First-principles data

When CrB-type YSi (Cmcm) is calculated with DFT (PBEsol), the theoretical band gap is 0.00 eV. In experiments on it, the band gap is 0 eV (metallic, no gap).
We ran HISS on Ti3WCo2 intermetallic (P4/mmm, #123) and found that its theoretical band gap is 0.00 eV.
We ran HSEsol on Ti3Pt2Ga (P4/mmm) and found that its theoretical band gap is 0.00 eV.
We ran hybrid DFT (HSE06) on InSbV2O8 (P2, #3) and found that its theoretical band gap is 3.36 eV.
We ran hybrid DFT (HSE06) on ZnCuAg4 intermetallic (C2/m, #12) and found that its theoretical band gap is 0.00 eV.
When Pt2In intermetallic (P-1, #2) is calculated with hybrid DFT (HSE06), the theoretical band gap is 0.00 eV.
We ran r²SCAN+D3(BJ) on the beryllium lead antimonide BePbSb2 (I-42d, #122) ((100) biaxial strain, ε = -1%) and found that its theoretical band gap is 0.00 eV.
We ran CAM-B3LYP on the calcium oxide CaO (P63mc, #186) and found that its theoretical band gap is 7.89 eV. As measured, CaO (Fm-3m) has a band gap of 7.0 eV.